First-principles data

AuBaGeZn2 (I4mm), neutral Zn-on-Ge antisite defect, 25-atom cell, from the pure elements | HSE (remark: doubtful: it includes the strain energy of another functional's geometry) | formation energy 0.77 eV
MgNbPd6 (P4/mmm), neutral Mg vacancy, 32-atom cell, from the pure elements | SevenNet-0 (machine-learned potential) | formation energy 2.95 eV
Al4InLa2Zn3 (P-4m2), neutral Al-on-La antisite defect, 30-atom cell, from the pure elements | GGA-PBEsol | formation energy 3.07 eV
Al3Cu8Ru (P3m1), neutral Cu monovacancy (site 6 of 8), 36-atom cell, from the pure elements | HSE (remark: doubtful: it includes the strain energy of another functional's geometry) | formation energy 0.36 eV
Ga6AlAs4Sb3 (P1), neutral Ga-on-Sb antisite (site 3 of 3), 28-atom cell, from the pure elements | r²SCAN (remark: doubtful) | formation energy 1.39 eV
GaGePt (F-43m), neutral Ga monovacancy, 24-atom cell, from the pure elements | r2SCAN+D3(BJ)-ATM+SOC (remark: doubtful) | formation energy 1.72 eV
johachidolite (AlB3CaO7), neutral Al-on-B antisite defect (site 2 of 2), 48-atom cell, from the pure elements | BEEF-vdW (remark: doubtful: it includes the strain energy of another functional's geometry) | formation energy 0.63 eV
CuK2N6O12Pb (Fmmm), neutral O monovacancy, 44-atom cell, from the pure elements | HSE (remark: doubtful: it includes the strain energy of another functional's geometry) | formation energy 2.06 eV
GeIn4La3 (I4/mcm), neutral Ge monovacancy, 32-atom cell, from the pure elements | GGA-PBEsol | formation energy 1.41 eV
Ni3PdSn4Sr2 (P-4m2), neutral Ni-on-Sn antisite defect (site 3 of 3), 30-atom cell, from the pure elements | DFT-LDA (remark: doubtful: it includes the strain energy of another functional's geometry) | formation energy 2.31 eV
Al2Ti3W (P4/mmm), neutral He at an interstitial site, 24-atom cell, from the pure elements | DFT-LDA (remark: doubtful: it includes the strain energy of another functional's geometry) | formation energy 2.81 eV
Al3Cu3Pt4 (P1), neutral Pt monovacancy (next to 3 Al, 5 Cu and 3 Pt), 30-atom cell, from the pure elements | r²SCAN | formation energy 2.11 eV